Within HSE06, B replacing S (B_S) in PdS4Zr2 in I41/amd, #141 (1/16 substitution) (remark: doubtful: the moment doesn't fit the electron count, so bands are partly filled on this k-mesh) is found to have a theoretical highest occupied to lowest unoccupied eigenvalue gap of 0.000 eV, a net spin magnetisation per cell of 1.5 Bohr magnetons and a highest spin magnetic moment among all atomic sites of 0.226 Bohr magnetons.
Within HISS, Pd substituting for Bi (site 2 of 2) in SrBi2O4 in C2/m (25% Pd) is found to have a theoretical highest occupied to lowest unoccupied eigenvalue gap of 1.431 eV, a net spin magnetisation per cell of 1 Bohr magnetons and a highest spin magnetic moment among all atomic sites of 0.481 Bohr magnetons.